First-principles data

Within HSE06@PBE, a sheet of MoSeTe [P3m1] (3 layers) (remark: doubtful) is found to have an electron affinity (EA) of 4.1 eV.